DFT results

Compound	System	Theory	Remark	Result
amorphous SiO2 surface bearing 4.1 OH groups per nm²	reaction O-[C4H12NSi]* + Zr(NMe2)4 → O-Zr(NMe2)3* + [C4H12NSi]NMe2 (Zr(NMe2)4 = tetrakis(dimethylamido)zirconium) at a full inhibitor layer of bis(dimethylamino)dimethylsilane (bound by SiMe2(NMe2)2 + H* → SiC4H12N* + C2H7N; 2.1 per nm²), less one molecule per cell,, 1.45 nm² cell, gas at 10 Pa	transition-state theory on ωB97M-V//r²SCAN+rVV10	not checked against measurements; one patch of a glass that a learned potential made; the reference layer relaxed to a lower form; the slab has a lower form; with estimated vibrations	log10 of the rate constant from the adsorbed state in s⁻¹ at 250 °C -2.7
clean W(110) surface	reaction [S]* + HfCp2Cl2 → Cl* + [S]Hf(C5H5)2Cl* (HfCp2Cl2 = dichlorobis(cyclopentadienyl)hafnium) at a full inhibitor layer of butanethiol (bound by BuSH → C4H9* + S* + ½ H2; 2.7 per nm²), 1.48 nm² cell, gas at 10 Pa	transition-state theory on rev-vdW-DF2//r²SCAN+rVV10	not checked against measurements; from a constrained structure, not a true saddle; with estimated vibrations	log10 of the rate constant from the adsorbed state in s⁻¹ at 250 °C 1.1
β-Si3N4(0001) with 6.0 Si-H and 6.0 NH per nm²	reaction BuSH → SBu* + H* (by S-H scission, opening one of the surface's Si-N bonds; BuSH = butanethiol), 1.50 nm² cell, gas at 10 Pa	transition-state theory on HSE06-D3(BJ)//r²SCAN+rVV10	r2SCAN+rVV10 missed its lab check on sticking probabilities; a lower path may exist; with estimated vibrations	log10 of the rate constant from the adsorbed state in s⁻¹ at 250 °C -6.7
amorphous Al2O3 surface bearing 7.2 OH groups per nm²	reaction SnCl4 → SnCl3* + Cl*, 1.11 nm² cell, gas at 10 Pa	transition-state theory on optB88-vdW//r²SCAN+rVV10	r2SCAN+rVV10 missed its lab check on sticking probabilities; one patch of a glass that a learned potential made; other bonds change too; the slab has a lower form; with estimated vibrations	log10 of the rate constant from the adsorbed state in s⁻¹ at 250 °C 6.6
amorphous HfO2 surface bearing 6.7 OH groups per nm²	reaction O-H* + Hf(NMe2)4 → O-Hf(NMe2)3* + HNMe2 (Hf(NMe2)4 = tetrakis(dimethylamido)hafnium) at a full inhibitor layer of methanethiol (bound by MeSH + OH* → CH3S* + H2O; 3.3 per nm²), less one molecule per cell,, 1.19 nm² cell, gas at 10 Pa	transition-state theory on HSE06-D3(BJ)//r²SCAN+rVV10	not checked against measurements; one patch of a glass that a learned potential made; with estimated vibrations	log10 of the rate constant from the adsorbed state in s⁻¹ at 250 °C 12.3; base-10 logarithm of the reactive sticking coefficient, 250 °C 0.0
clean Mo(110) surface	reaction Ru(EtCp)2 → Ru(EtCp)* + EtCp* (Ru(EtCp)2 = bis(ethylcyclopentadienyl)ruthenium) at a full inhibitor layer of 3-hexyne (bound by hexyne → C6H9* + ½ H2; 3.3 per nm²), 1.54 nm² cell, gas at 10 Pa	transition-state theory on rev-vdW-DF2//r²SCAN+rVV10	not checked against measurements; from a constrained structure, not a true saddle; the inhibitors move aside, over an unknown barrier; with estimated vibrations	log10 of the rate constant from the adsorbed state in s⁻¹ at 250 °C -45.7
clean TiN(100) surface	reaction [C6H6N]* + RuCp2 → C5H5* + [C6H6N]Ru(C5H5) (RuCp2 = bis(cyclopentadienyl)ruthenium) at a full inhibitor layer of aniline (bound by aniline → C6H6N* + ½ H2; 4.5 per nm²), 1.78 nm² cell, gas at 10 Pa	transition-state theory on rev-vdW-DF2//r²SCAN+rVV10	not checked against measurements; from a constrained structure, not a true saddle; its electronic state is in doubt; with estimated vibrations	log10 of the rate constant from the adsorbed state in s⁻¹ at 250 °C -35.4
clean Cu(111) surface	reaction Hf(NMe2)4 → Hf(NMe2)3* + NMe2* (Hf(NMe2)4 = tetrakis(dimethylamido)hafnium) at a full inhibitor layer of trichloro(propyl)silane (bound by Si(nPr)Cl3 → SiC3H7Cl2* + Cl*; 2.0 per nm²), 1.48 nm² cell, gas at 10 Pa	transition-state theory on optB88-vdW//r²SCAN+rVV10	not checked against measurements; the inhibitors move aside, over an unknown barrier; with estimated vibrations	log10 of the rate constant from the adsorbed state in s⁻¹ at 250 °C 3.0
hydroxylated monoclinic ZrO2(-111), with 4.5 bridging OH per nm²	reaction [C5H13O2Si]* + Ru(tmm)(CO)3 → [C5H13O2Si]Ru(tmm)(CO)2* + CO (Ru(tmm)(CO)3 = tricarbonyl(trimethylenemethane)ruthenium) at a full inhibitor layer of trimethoxy(propyl)silane (bound by Si(nPr)(OMe)3 + H* → SiC5H13O2* + CH4O; 2.3 per nm²), 1.33 nm² cell, gas at 10 Pa	transition-state theory on optB88-vdW//r²SCAN+rVV10	not checked against measurements; from a constrained structure, not a true saddle; with estimated vibrations	log10 of the rate constant from the adsorbed state in s⁻¹ at 250 °C -30.4
amorphous Ta2O5 surface bearing 4.7 OH groups per nm²	reaction [C5H7O2]* + Ru(EtCp)2 → EtCp* + [C5H7O2]Ru(EtCp)* (Ru(EtCp)2 = bis(ethylcyclopentadienyl)ruthenium) at a full inhibitor layer of acetylacetone (enol) (bound by Hacac + OH* → C5H7O2* + H2O; 3.1 per nm²), less one molecule per cell,, 1.27 nm² cell, gas at 10 Pa	transition-state theory on optB88-vdW//r²SCAN+rVV10	not checked against measurements; a lower path may exist; from a constrained structure, not a true saddle; one patch of a glass that a learned potential made; the constraint may raise the top; the slab has a lower form; with estimated vibrations	log10 of the rate constant from the adsorbed state in s⁻¹ at 250 °C -29.1
amorphous MoO3 with 4.1 OH per nm² (a model of molybdenum's native oxide)	reaction O-H* + HfCp2Me2 → O-Hf(C5H5)Me2* + CpH (HfCp2Me2 = bis(cyclopentadienyl)dimethylhafnium), 1.46 nm² cell, gas at 10 Pa	transition-state theory on HSE06-D3(BJ)//r²SCAN+rVV10	r2SCAN+rVV10 missed its lab check on sticking probabilities; an upper limit; from a constrained structure, not a true saddle; one patch of a glass that a learned potential made; with estimated vibrations	log10 of the rate constant from the adsorbed state in s⁻¹ at 250 °C -1.1
bare Ru(0001)	reaction [C4H9S]* + Hf(OiPr)4 → OiPr* + [C4H9S]Hf(OiPr)3 (Hf(OiPr)4 = tetraisopropoxohafnium) at a full inhibitor layer of butanethiol (bound by BuSH → C4H9S* + ½ H2; 5.7 per nm²), 1.57 nm² cell, gas at 10 Pa	transition-state theory on optB88-vdW//r²SCAN+rVV10	not checked against measurements; a structure isn't fully relaxed; a surface atom is drawn up, over an unknown barrier; an inhibitor lifts off the surface, over an unknown barrier; from a constrained structure, not a true saddle; with estimated vibrations	log10 of the rate constant from the adsorbed state in s⁻¹ at 250 °C -51.1